1. Ru in P63/mmc, randomly placed interstitial H atoms, 12.0 per 100 lattice sites, atoms at rest, averaged over directions: PBEsol + Kubo-Greenwood (remark: not checked against measurements) electrical resistivity in the T → 0 limit 3.3 micro-ohm cm, ρ_res/c (c = defect concentration) 0.28 μΩ cm per % of sites
2. TiAl (titanium aluminide) in P4/mmm, anti-site disordering, long-range order parameter S = 0.00, with 1 fully ordered and 0 fully disordered, static lattice, directionally averaged: PBEsol + Kubo-Greenwood (remark: not checked against measurements) electrical resistivity in the T → 0 limit 154 micro-ohm cm
3. amorphous solid Ta45Al30C25, liquid-quenched, without atomic vibrations: LDA + Kubo-Greenwood on PBEsol geometries (remark: the same calculation in r2SCAN missed its lab check on glasses; some light atoms bonded to each other; a learned potential made the glass) residual (temperature-independent) part of the resistivity 199 micro-ohm cm
4. PtSi (platinum silicide) in Pnma, randomly distributed substitutional Pt on Si sites, 12.0 defects per 100 lattice sites, i.e. 24% of the Si sublattice, static lattice, directionally averaged: PBEsol + Kubo-Greenwood (remark: not checked against measurements; the perfect host distorts too; part may come from the host's own distortion; the lattice partly rebuilt itself on relaxing; a cell changed shape, which a film might not allow) electrical resistivity in the T → 0 limit 162 micro-ohm cm, ρ_res/c (c = defect concentration) 14 μΩ cm per % of sites
5. Ti (titanium) in P6_3/mmc, randomly distributed substitutional Si on Ti sites, concentration of 6.2 per 100 host sites, no thermal vibrations, isotropic average: r2SCAN + Kubo-Greenwood on PBEsol geometries (remark: not checked against measurements) electrical resistivity in the T → 0 limit 115 micro-ohm cm, ρ_res/c (c = defect concentration) 18 μΩ cm per % of sites
6. TiSi2 (titanium disilicide) in Fddd, N atoms dispersed at random in the lattice interstices, concentration of 6.2 per 100 host sites, no thermal vibrations, isotropic average: LDA + Kubo-Greenwood on PBEsol geometries (remark: not checked against measurements) electrical resistivity in the T → 0 limit 98.2 micro-ohm cm, ρ_res/c (c = defect concentration) 16 μΩ cm per % of sites
7. VSi2 (vanadium disilicide) in P6_222, Si randomly substituted for V, 3.2 defects per 100 lattice sites, i.e. 10% of the V sublattice, static lattice, directionally averaged: PBEsol + Kubo-Greenwood (remark: not checked against measurements; the host has few or slow carriers, so it may be off severalfold) electrical resistivity in the T → 0 limit 150 micro-ohm cm, ρ_res/c (c = defect concentration) 47 μΩ cm per % of sites
8. NiSi (nickel monosilicide) in Pnma, randomly distributed substitutional Ni on Si sites, 3.1 defects per 100 lattice sites, i.e. 6% of the Si sublattice, static lattice, directionally averaged: LDA + Kubo-Greenwood on PBEsol geometries (remark: not checked against measurements; a cell changed shape, which a film might not allow) electrical resistivity in the T → 0 limit 32.4 micro-ohm cm, ρ_res/c (c = defect concentration) 10 μΩ cm per % of sites
9. CoSi (cobalt monosilicide) in P2_13, random distribution of cobalt vacancies, 6.2 defects per 100 lattice sites, i.e. 12% of the Co sublattice, static lattice, directionally averaged: LDA + Kubo-Greenwood on PBEsol geometries (remark: not checked against measurements; unreliable and perhaps mostly an artifact, as the method gives even the perfect crystal a sizable resistivity; the host has few or slow carriers, so it may be off severalfold) electrical resistivity in the T → 0 limit 335 micro-ohm cm, ρ_res/c (c = defect concentration) 54 μΩ cm per % of sites
10. CuAl in C2/m, randomly placed Cu vacancies, 6.0 per 100 lattice sites, or 12% of the Cu sites, atoms at rest, averaged over directions: r2SCAN + Kubo-Greenwood on PBEsol geometries (remark: not checked against measurements; over 15% unsure, as the sampled cells differ) electrical resistivity in the T → 0 limit 15.1 micro-ohm cm, ρ_res/c (c = defect concentration) 2.5 μΩ cm per % of sites
11. Al3Nb (niobium trialuminide) in I4/mmm, random distribution of niobium vacancies, 12.0 point defects per 100 sites of the D0₂₂ lattice, corresponding to 48% of the niobium sites, atomic motion neglected, mean over crystal directions: r2SCAN + Kubo-Greenwood on PBEsol geometries (remark: not checked against measurements; unreliable and perhaps mostly an artifact, as the method gives even the perfect crystal a sizable resistivity; the host has few or slow carriers, so it may be off severalfold; a cell changed shape, which a film might not allow) electrical resistivity in the T → 0 limit 176 micro-ohm cm, ρ_res/c (c = defect concentration) 15 μΩ cm per % of sites
12. Ir in Fm-3m, randomly placed interstitial H atoms, 12.0 per 100 lattice sites, atoms at rest, averaged over directions: PBEsol + Kubo-Greenwood (remark: not checked against measurements; spin-orbit coupling, which is left out, would probably raise it) electrical resistivity in the T → 0 limit 2.7 micro-ohm cm, ρ_res/c (c = defect concentration) 0.22 μΩ cm per % of sites
13. Pd2Al3 in P-3m1, random distribution of aluminum vacancies, 6.0 defects per 100 lattice sites, i.e. 10% of the Al sublattice, static lattice, directionally averaged: r2SCAN + Kubo-Greenwood on PBEsol geometries (remark: not checked against measurements) electrical resistivity in the T → 0 limit 57.1 micro-ohm cm, ρ_res/c (c = defect concentration) 9.5 μΩ cm per % of sites
14. IrAl in Pm-3m, randomly distributed substitutional Al on Ir sites, 6.1 defects per 100 lattice sites, i.e. 12% of the Ir sublattice, static lattice, directionally averaged: r2SCAN + Kubo-Greenwood on PBEsol geometries (remark: not checked against measurements; over 15% unsure, as the sampled cells differ; the extrapolation to zero broadening is over 20% unsure; spin-orbit coupling, which is left out, would probably raise it) electrical resistivity in the T → 0 limit 96.7 micro-ohm cm, ρ_res/c (c = defect concentration) 16 μΩ cm per % of sites
15. NiAl (nickel monoaluminide) in Pm-3m, C atoms dispersed at random in the lattice interstices, 6.1 defects per 100 lattice sites, starting position selected by DFT screening, no phonons, orientationally averaged: LDA + Kubo-Greenwood on PBEsol geometries (remark: not checked against measurements; the interstitials may not be on their most stable site; another site could change it twofold or more; many interstitials left their starting site; a cell changed shape, which a film might not allow; not fully relaxed) electrical resistivity in the T → 0 limit 71.1 micro-ohm cm, ρ_res/c (c = defect concentration) 12 μΩ cm per % of sites
16. W2N (ditungsten nitride) in I4_1/amd, randomly distributed substitutional Cl on N sites, 6.2 defects per 100 lattice sites, i.e. 19% of the N sublattice, static lattice, directionally averaged: LDA + Kubo-Greenwood on PBEsol geometries (remark: not checked against measurements; the lattice partly rebuilt itself on relaxing; a cell changed shape, which a film might not allow; not fully relaxed) electrical resistivity in the T → 0 limit 141 micro-ohm cm, ρ_res/c (c = defect concentration) 23 μΩ cm per % of sites
17. HfN (hafnium mononitride) in Fm-3m, randomly distributed substitutional Al on Hf sites, 5.8 defects per 100 lattice sites, i.e. 12% of the Hf sublattice, static lattice, directionally averaged: PBEsol + Kubo-Greenwood (remark: not checked against measurements) electrical resistivity in the T → 0 limit 25.4 micro-ohm cm, ρ_res/c (c = defect concentration) 4.4 μΩ cm per % of sites
18. ZrN (zirconium mononitride) in Fm-3m, randomly distributed substitutional O on N sites, 2.9 defects per 100 lattice sites, i.e. 6% of the N sublattice, static lattice, directionally averaged: r2SCAN + Kubo-Greenwood on PBEsol geometries (remark: not checked against measurements) electrical resistivity in the T → 0 limit 8.4 micro-ohm cm, ρ_res/c (c = defect concentration) 2.9 μΩ cm per % of sites
19. Ni2Al3 in P-3m1, random distribution of nickel vacancies, 3.0 defects per 100 lattice sites, i.e. 8% of the Ni sublattice, static lattice, directionally averaged: LDA + Kubo-Greenwood on PBEsol geometries (remark: not checked against measurements) electrical resistivity in the T → 0 limit 19.5 micro-ohm cm, ρ_res/c (c = defect concentration) 6.5 μΩ cm per % of sites
20. Cu (copper) in Fm-3m, randomly distributed substitutional Si on Cu sites, concentration of 5.8 per 100 host sites, no thermal vibrations, isotropic average: LDA + Kubo-Greenwood on PBEsol geometries (remark: not checked against measurements) electrical resistivity in the T → 0 limit 14.5 micro-ohm cm, ρ_res/c (c = defect concentration) 2.5 μΩ cm per % of sites
21. NiSi2 (nickel disilicide) in Fm-3m, randomly distributed substitutional C on Si sites, 5.8 defects per 100 lattice sites, i.e. 9% of the Si sublattice, static lattice, directionally averaged: LDA + Kubo-Greenwood on PBEsol geometries (remark: not checked against measurements; over 15% unsure, as the sampled cells differ; many defects may have changed form on relaxing) electrical resistivity in the T → 0 limit 89.9 micro-ohm cm, ρ_res/c (c = defect concentration) 16 μΩ cm per % of sites
22. TiN (titanium mononitride) in Fm-3m, random distribution of titanium vacancies, 2.9 defects per 100 lattice sites, i.e. 6% of the Ti sublattice, static lattice, directionally averaged: LDA + Kubo-Greenwood on PBEsol geometries (remark: not checked against measurements) electrical resistivity in the T → 0 limit 23.9 micro-ohm cm, ρ_res/c (c = defect concentration) 8.3 μΩ cm per % of sites
23. WSi2 in I4/mmm, randomly placed W atoms on Si sites, 3.2 per 100 lattice sites, or 5% of the Si sites, atoms at rest, averaged over directions: r2SCAN + Kubo-Greenwood on PBEsol geometries (remark: not checked against measurements; the host has few or slow carriers, so it may be off severalfold; spin-orbit coupling, which is left out, would probably raise it) electrical resistivity in the T → 0 limit 296 micro-ohm cm, ρ_res/c (c = defect concentration) 93 μΩ cm per % of sites
24. TaN (tantalum mononitride) in Fm-3m, random distribution of nitrogen vacancies, 12.0 defects per 100 lattice sites, i.e. 24% of the N sublattice, static lattice, directionally averaged: PBEsol + Kubo-Greenwood (remark: not checked against measurements; the perfect host distorts too; part may come from the host's own distortion) electrical resistivity in the T → 0 limit 144 micro-ohm cm, ρ_res/c (c = defect concentration) 12 μΩ cm per % of sites
25. NbSi2 (niobium disilicide) in P6_222, O atoms dispersed at random in the lattice interstices, concentration of 3.2 per 100 host sites, no thermal vibrations, isotropic average: LDA + Kubo-Greenwood on PBEsol geometries (remark: not checked against measurements) electrical resistivity in the T → 0 limit 114 micro-ohm cm, ρ_res/c (c = defect concentration) 36 μΩ cm per % of sites
26. OsAl in Pm-3m, antisite disorder, long-range order parameter 0.00, where 1 is ordered and 0 random, atoms at rest, averaged over directions: r2SCAN + Kubo-Greenwood on PBEsol geometries (remark: not checked against measurements; run without spin, though such a defect may be magnetic; the lattice partly rebuilt itself on relaxing; a cell changed shape, which a film might not allow) electrical resistivity in the T → 0 limit 203 micro-ohm cm
27. Al2Lu in Fd-3m, random distribution of lutetium vacancies, 5.9 defects per 100 lattice sites, i.e. 18% of the Lu sublattice, static lattice, directionally averaged: r2SCAN + Kubo-Greenwood on PBEsol geometries (remark: not checked against measurements) electrical resistivity in the T → 0 limit 88.1 micro-ohm cm, ρ_res/c (c = defect concentration) 15 μΩ cm per % of sites
28. TaSi2 (tantalum disilicide) in P6_222, random distribution of tantalum vacancies, 3.2 defects per 100 lattice sites, i.e. 10% of the Ta sublattice, static lattice, directionally averaged: PBEsol + Kubo-Greenwood (remark: not checked against measurements) electrical resistivity in the T → 0 limit 144 micro-ohm cm, ρ_res/c (c = defect concentration) 45 μΩ cm per % of sites
29. Al3Ta (tantalum trialuminide) in I4/mmm, randomly distributed substitutional Al on Ta sites, 6.2 point defects per 100 sites of the D0₂₂ lattice, corresponding to 25% of the tantalum sites, atomic motion neglected, mean over crystal directions: LDA + Kubo-Greenwood on PBEsol geometries (remark: not checked against measurements; unreliable and perhaps mostly an artifact, as the method gives even the perfect crystal a sizable resistivity; the host has few or slow carriers, so it may be off severalfold; spin-orbit coupling, which is left out, would probably raise it) electrical resistivity in the T → 0 limit 180 micro-ohm cm, ρ_res/c (c = defect concentration) 29 μΩ cm per % of sites
30. CoSi2 (cobalt disilicide) in Fm-3m, random distribution of silicon vacancies, 2.9 defects per 100 lattice sites, i.e. 4% of the Si sublattice, static lattice, directionally averaged: LDA + Kubo-Greenwood on PBEsol geometries (remark: not checked against measurements) electrical resistivity in the T → 0 limit 55.5 micro-ohm cm, ρ_res/c (c = defect concentration) 19 μΩ cm per % of sites
31. Ni2Si (dinickel silicide) in Pnma, randomly distributed substitutional Ni on Si sites, 3.1 defects per 100 lattice sites, i.e. 9% of the Si sublattice, static lattice, directionally averaged: PBEsol + Kubo-Greenwood (remark: not checked against measurements) electrical resistivity in the T → 0 limit 61.5 micro-ohm cm, ρ_res/c (c = defect concentration) 20 μΩ cm per % of sites
32. Mo3Si in Pm-3n, antisite disorder, long-range order parameter 0.89, where 1 is ordered and 0 random, atoms at rest, averaged over directions: LDA + Kubo-Greenwood on PBEsol geometries (remark: not checked against measurements) electrical resistivity in the T → 0 limit 68.5 micro-ohm cm